DFT results

Task: estimate the CCSD(T)//ωB97X-D3(BJ) result for the gas-phase dissociative ionization e⁻ + SeF3 → SeF2⁺ + F + 2 e⁻ (remark: not checked against measurements).
Answer: thermochemical threshold energy at 0 K 12.46 eV

Task: estimate the RPBE//r2SCAN+rVV10 result for the etch step (*Si)SiH2Cl + HF(g) + H2O(g) → *SiH + H2O(g) + SiH2ClF(g) (HF breaking the last Si-Si back bond, with H2O as the proton's relay) on slab of Si(111) whose top-layer atoms are each capped with one H (1.15 nm² cell) (remark: r2SCAN+rVV10 missed its lab check on barriers).
Answer: activation barrier (from the adsorbed state) 1.24 eV, transition-state energy (relative to the separated reactants) 0.91 eV, reverse barrier (from the adsorbed products) 1.99 eV and overall barrier (largest rise from any state to a later one, desorption included) 1.32 eV

Task: estimate the r2SCAN-D4//ωB97X-D3(BJ) result for the splitting of a free MoHF molecule into neutral MoH and F fragments (remark: not checked against measurements).
Answer: bond dissociation energy at 0 K 5.05 eV

Q: What does CCSD(T)//ωB97X-D3(BJ) give for NO⁻ formation from Co(CO)(NO)(OH2) by gas-phase DEA with loss of neutral Co(CO)(OH2) (remark: not checked against measurements; some of this molecule's thresholds have a large triples correction; spin-contaminated)?
A: The thermochemical threshold energy at 0 K is 1.68 eV.